First-principles data

[RPBE on r²SCAN geometries] Al3Ni2 (space group P-3m1, No. 164), vacancy-mediated migration of Fe, on Ni's site, paired with a vacancy of Ni, rich limits set by the pure elements or spontaneous vacancies, ignoring other compounds (remark: the same calculation in r2SCAN missed its lab check; the whole cell distorts, so it may depend on the cell's size; diffusion in real samples may be far faster): diffusion activation energy at the equilibrium vacancy concentration under Ni-rich conditions = 4.25 eV, diffusion activation energy at the equilibrium vacancy concentration under Al-rich conditions = 2.77 eV
[PBEsol on r²SCAN geometries] molybdenum disilicide (MoSi2) (space group I4/mmm, No. 139), vacancy-mediated migration of Hf, on Mo's site, paired with a vacancy of Mo, rich limits set by the pure elements or spontaneous vacancies, ignoring other compounds (remark: the same calculation in r2SCAN missed its lab check; may not be converged with the cell's size; an upper bound; diffusion in real samples may be far faster): diffusion activation energy at the equilibrium vacancy concentration under Mo-rich conditions = 9.77 eV, diffusion activation energy at the equilibrium vacancy concentration under Si-rich conditions = 7.97 eV
[optB86b-vdW on r²SCAN geometries] pentatitanium trisilicide (Ti5Si3) (space group P63/mcm, No. 193), vacancy-mediated migration of Nb, on Ti's site, paired with a vacancy of Ti, rich limits set by the pure elements or spontaneous vacancies, ignoring other compounds (remark: the same calculation in r2SCAN missed its lab check; diffusion in real samples may be far faster): diffusion activation energy at the equilibrium vacancy concentration under Ti-rich conditions = 5.81 eV, diffusion activation energy at the equilibrium vacancy concentration under Si-rich conditions = 4.57 eV
[r2SCAN] aluminum (Al) (space group Fm-3m, No. 225), vacancy-mediated migration of Os, on Al's site, paired with a vacancy of Al (remark: this method missed its lab check on differences between solutes): activation energy for diffusion including vacancy formation, thermal equilibrium vacancies = 3.14 eV, activation energy for diffusion with a frozen-in vacancy concentration = 2.40 eV
[optB86b-vdW on r²SCAN geometries] WC (space group P-6m2), Pt migration by the vacancy mechanism, on W's site, paired with a vacancy of W, rich limits set by the pure elements or spontaneous vacancies, ignoring other compounds (remark: the same calculation in r2SCAN missed its lab check; diffusion in real samples may be far faster): diffusion activation energy at the equilibrium vacancy concentration under W-rich conditions = 9.70 eV, diffusion activation energy at the equilibrium vacancy concentration under C-rich conditions = 9.21 eV
[optB86b-vdW on r²SCAN geometries] gold (Au) (space group Fm-3m, No. 225), vacancy-mediated migration of La, on Au's site, paired with a vacancy of Au (remark: the same calculation in r2SCAN missed its lab check on differences between solutes): activation energy for diffusion including vacancy formation, thermal equilibrium vacancies = 0.67 eV, activation energy for diffusion with a frozen-in vacancy concentration = 0.06 eV
[RPBE on r²SCAN geometries] Nb4N3 (space group I4/mmm), Ca migration by the vacancy mechanism, on Nb's site, paired with a vacancy of Nb, rich limits set by the pure elements or spontaneous vacancies, ignoring other compounds (remark: the same calculation in r2SCAN missed its lab check; diffusion in real samples may be far faster): diffusion activation energy at the equilibrium vacancy concentration under Nb-rich conditions = 4.61 eV, diffusion activation energy at the equilibrium vacancy concentration under N-rich conditions = 3.24 eV
[optB86b-vdW on r²SCAN geometries] AlMo3 (space group Pm-3n, No. 223), vacancy-mediated migration of Sn, on Mo's site, paired with a vacancy of Mo, rich limits set by the pure elements or spontaneous vacancies, ignoring other compounds (remark: the same calculation in r2SCAN missed its lab check; an upper bound; diffusion in real samples may be far faster): diffusion activation energy at the equilibrium vacancy concentration under Mo-rich conditions = 5.53 eV, diffusion activation energy at the equilibrium vacancy concentration under Al-rich conditions = 5.22 eV
[PBEsol on r²SCAN geometries] molybdenum mononitride (MoN) (space group Pnma, No. 62), vacancy-mediated migration of Pt, on Mo's site, paired with a vacancy of Mo, axes b < c < a, rich limits set by the pure elements or spontaneous vacancies, ignoring other compounds (remark: the same calculation in r2SCAN missed its lab check; the perfect host can distort, which makes this less sure; a structure wasn't relaxed in its final electronic state; diffusion in real samples may be far faster): diffusion activation energy at the equilibrium vacancy concentration under Mo-rich conditions = 3.50 eV, diffusion activation energy at the equilibrium vacancy concentration under N-rich conditions = 2.43 eV
[optB86b-vdW on r²SCAN geometries] molybdenum phosphide (MoP) (space group P-6m2, No. 187), vacancy-mediated migration of Mg, on Mo's site, paired with a vacancy of Mo, rich limits set by the pure elements or spontaneous vacancies, ignoring other compounds (remark: the same calculation in r2SCAN missed its lab check; a structure wasn't relaxed in its final electronic state; a saddle isn't fully relaxed; diffusion in real samples may be far faster): diffusion activation energy at the equilibrium vacancy concentration under Mo-rich conditions = 5.96 eV, diffusion activation energy at the equilibrium vacancy concentration under P-rich conditions = 4.59 eV
[PBEsol on r²SCAN geometries] molybdenum (Mo) (space group Im-3m, No. 229), vacancy-mediated migration of K, on Mo's site, paired with a vacancy of Mo (remark: the same calculation in r2SCAN missed its lab check on differences between solutes): activation energy for diffusion including vacancy formation, thermal equilibrium vacancies = 3.83 eV, activation energy for diffusion with a frozen-in vacancy concentration = 0.85 eV
[optB86b-vdW on r²SCAN geometries] AlTi2C (space group P63/mmc, No. 194), vacancy-mediated migration of Ge, on Al's site, paired with a vacancy of Al (remark: the same calculation in r2SCAN missed its lab check; diffusion in real samples may be far faster): Q with thermal equilibrium vacancies (relative to bulk Al) = 3.72 eV
[PBEsol on r²SCAN geometries] nickel disilicide (NiSi2) (space group Fm-3m, No. 225), vacancy-mediated migration of Ag, on Si's site, paired with a vacancy of Si, rich limits set by the pure elements or spontaneous vacancies, ignoring other compounds (remark: the same calculation in r2SCAN missed its lab check; an upper bound; diffusion in real samples may be far faster): diffusion activation energy at the equilibrium vacancy concentration under Ni-rich conditions = 1.49 eV, diffusion activation energy at the equilibrium vacancy concentration under Si-rich conditions = 2.17 eV
[PBEsol on r²SCAN geometries] Pd2Si (space group P-62m), Li migration by the vacancy mechanism, on Pd's site, paired with a vacancy of Pd, rich limits set by the pure elements or spontaneous vacancies, ignoring other compounds (remark: the same calculation in r2SCAN missed its lab check; the whole cell distorts, so it may depend on the cell's size; diffusion in real samples may be far faster): diffusion activation energy at the equilibrium vacancy concentration under Pd-rich conditions = 3.14 eV, diffusion activation energy at the equilibrium vacancy concentration under Si-rich conditions = 1.99 eV
[optB86b-vdW on r²SCAN geometries] niobium carbide (NbC) (space group Fm-3m, No. 225), vacancy-mediated migration of Ge, on Nb's site, paired with a vacancy of Nb, rich limits set by the pure elements or spontaneous vacancies, ignoring other compounds (remark: the same calculation in r2SCAN missed its lab check; diffusion in real samples may be far faster): diffusion activation energy at the equilibrium vacancy concentration under Nb-rich conditions = 7.84 eV, diffusion activation energy at the equilibrium vacancy concentration under C-rich conditions = 7.71 eV
[optB86b-vdW on r²SCAN geometries] TiRu (space group Pm-3m, No. 221), vacancy-mediated migration of Ga, on Ti's site, paired with a vacancy of Ti, rich limits set by the pure elements or spontaneous vacancies, ignoring other compounds (remark: the same calculation in r2SCAN missed its lab check; an upper bound; diffusion in real samples may be far faster): diffusion activation energy at the equilibrium vacancy concentration under Ru-rich conditions = 4.72 eV, diffusion activation energy at the equilibrium vacancy concentration under Ti-rich conditions = 6.25 eV
[RPBE on r²SCAN geometries] trimolybdenum silicide (Mo3Si) (space group Pm-3n, No. 223), vacancy-mediated migration of Cd, on Mo's site, paired with a vacancy of Mo, rich limits set by the pure elements or spontaneous vacancies, ignoring other compounds (remark: the same calculation in r2SCAN missed its lab check; an upper bound; diffusion in real samples may be far faster): diffusion activation energy at the equilibrium vacancy concentration under Mo-rich conditions = 3.77 eV, diffusion activation energy at the equilibrium vacancy concentration under Si-rich conditions = 3.36 eV
[r2SCAN] niobium disilicide (NbSi2) (space group P6222, No. 180), vacancy-mediated migration of In, on Si's site, paired with a vacancy of Si, rich limits set by the pure elements or spontaneous vacancies, ignoring other compounds (remark: this method missed its lab check; diffusion in real samples may be far faster): diffusion activation energy at the equilibrium vacancy concentration under Nb-rich conditions = 2.31 eV, diffusion activation energy at the equilibrium vacancy concentration under Si-rich conditions = 3.11 eV
[optB86b-vdW on r²SCAN geometries] AuAl2 (space group Fm-3m), Sc migration by the vacancy mechanism, on Al's site, paired with a vacancy of Al, rich limits set by the pure elements or spontaneous vacancies, ignoring other compounds (remark: the same calculation in r2SCAN missed its lab check; diffusion in real samples may be far faster): diffusion activation energy at the equilibrium vacancy concentration under Au-rich conditions = 1.89 eV, diffusion activation energy at the equilibrium vacancy concentration under Al-rich conditions = 2.55 eV
[r2SCAN] titanium carbide (TiC) (space group Fm-3m, No. 225), vacancy-mediated migration of Hf, on Ti's site, paired with a vacancy of Ti, rich limits set by the pure elements or spontaneous vacancies, ignoring other compounds (remark: this method missed its lab check; a lower path may be missing; diffusion in real samples may be far faster): diffusion activation energy at the equilibrium vacancy concentration under Ti-rich conditions = 10.93 eV, diffusion activation energy at the equilibrium vacancy concentration under C-rich conditions = 10.13 eV
[RPBE on r²SCAN geometries] AlTi2N (space group P63/mmc, No. 194), vacancy-mediated migration of Y, on Al's site, paired with a vacancy of Al (remark: the same calculation in r2SCAN missed its lab check; an upper bound; diffusion in real samples may be far faster): Q with thermal equilibrium vacancies (relative to bulk Al) = 3.31 eV
[RPBE on r²SCAN geometries] tantalum nitride (TaN) (space group P-6m2, No. 187), vacancy-mediated migration of Ga, on N's site, paired with a vacancy of N, rich limits set by the pure elements or spontaneous vacancies, ignoring other compounds (remark: the same calculation in r2SCAN missed its lab check; may not be converged with the cell's size; diffusion in real samples may be far faster): diffusion activation energy at the equilibrium vacancy concentration under Ta-rich conditions = 5.27 eV, diffusion activation energy at the equilibrium vacancy concentration under N-rich conditions = 7.16 eV
[RPBE on r²SCAN geometries] rhodium aluminide (RhAl) (space group Pm-3m, No. 221), vacancy-mediated migration of Pd, on Rh's site, paired with a vacancy of Rh, rich limits set by the pure elements or spontaneous vacancies, ignoring other compounds (remark: the same calculation in r2SCAN missed its lab check; an upper bound; diffusion in real samples may be far faster): diffusion activation energy at the equilibrium vacancy concentration under Rh-rich conditions = 4.60 eV, diffusion activation energy at the equilibrium vacancy concentration under Al-rich conditions = 3.01 eV
[r2SCAN] CuAl2 (space group I4/mcm), Pt migration by the vacancy mechanism, starting from Pt on Al's site and a vacancy of Al, whose lowest pair has Pt moved to Cu's site, rich limits set by the pure elements or spontaneous vacancies, ignoring other compounds (remark: this method missed its lab check; diffusion in real samples may be far faster): diffusion activation energy at the equilibrium vacancy concentration under Cu-rich conditions = 1.79 eV, diffusion activation energy at the equilibrium vacancy concentration under Al-rich conditions = 2.03 eV
[PBEsol on r²SCAN geometries] ZrN (space group Fm-3m), Sb migration by the vacancy mechanism, on N's site, paired with a vacancy of N, rich limits set by the pure elements or spontaneous vacancies, ignoring other compounds (remark: the same calculation in r2SCAN missed its lab check; diffusion in real samples may be far faster): diffusion activation energy at the equilibrium vacancy concentration under Zr-rich conditions = 3.03 eV, diffusion activation energy at the equilibrium vacancy concentration under N-rich conditions = 6.01 eV
[optB86b-vdW on r²SCAN geometries] Ru2Al3 (space group I4/mmm), W migration by the vacancy mechanism, on Al's site, paired with a vacancy of Al, rich limits set by the pure elements or spontaneous vacancies, ignoring other compounds (remark: the same calculation in r2SCAN missed its lab check; diffusion in real samples may be far faster): diffusion activation energy at the equilibrium vacancy concentration under Ru-rich conditions = 3.14 eV, diffusion activation energy at the equilibrium vacancy concentration under Al-rich conditions = 4.25 eV
[PBEsol on r²SCAN geometries] NbAl3 (space group I4/mmm), Fe migration by the vacancy mechanism, on Al's site, paired with a vacancy of Al, rich limits set by the pure elements or spontaneous vacancies, ignoring other compounds (remark: the same calculation in r2SCAN missed its lab check; diffusion in real samples may be far faster): diffusion activation energy at the equilibrium vacancy concentration under Nb-rich conditions = 2.85 eV, diffusion activation energy at the equilibrium vacancy concentration under Al-rich conditions = 3.42 eV
[optB86b-vdW on r²SCAN geometries] ruthenium monosilicide (RuSi) (space group Pm-3m, No. 221), vacancy-mediated migration of Ta, on Ru's site, paired with a vacancy of Ru, rich limits set by the pure elements or spontaneous vacancies, ignoring other compounds (remark: the same calculation in r2SCAN missed its lab check; an upper bound; diffusion in real samples may be far faster): diffusion activation energy at the equilibrium vacancy concentration under Ru-rich conditions = 4.53 eV, diffusion activation energy at the equilibrium vacancy concentration under Si-rich conditions = 3.93 eV
[r2SCAN] rhodium (Rh) (space group Fm-3m, No. 225), vacancy-mediated migration of Sb, on Rh's site, paired with a vacancy of Rh (remark: this method missed its lab check on differences between solutes): activation energy for diffusion including vacancy formation, thermal equilibrium vacancies = 3.38 eV, activation energy for diffusion with a frozen-in vacancy concentration = 1.54 eV
[r2SCAN] AlSc (space group Pm-3m, No. 221), vacancy-mediated migration of Ta, on Al's site, paired with a vacancy of Al, rich limits set by the pure elements or spontaneous vacancies, ignoring other compounds (remark: this method missed its lab check; the whole cell distorts, so it may depend on the cell's size; an upper bound; diffusion in real samples may be far faster): diffusion activation energy at the equilibrium vacancy concentration under Sc-rich conditions = 3.50 eV, diffusion activation energy at the equilibrium vacancy concentration under Al-rich conditions = 4.49 eV
[RPBE on r²SCAN geometries] AlOs (space group Pm-3m, No. 221), vacancy-mediated migration of Pd, on Os's site, paired with a vacancy of Os, rich limits set by the pure elements or spontaneous vacancies, ignoring other compounds (remark: the same calculation in r2SCAN missed its lab check; an upper bound; diffusion in real samples may be far faster): diffusion activation energy at the equilibrium vacancy concentration under Os-rich conditions = 3.92 eV, diffusion activation energy at the equilibrium vacancy concentration under Al-rich conditions = 3.20 eV
[optB86b-vdW on r²SCAN geometries] TaTiN2 (space group I41/amd, No. 141), Fe–vacancy pair moving on the N sublattice, an ordered alloy (remark: the same calculation in r2SCAN missed its lab check; diffusion in real samples may be far faster): diffusion activation energy at the equilibrium vacancy concentration, N2 reference = 4.31 eV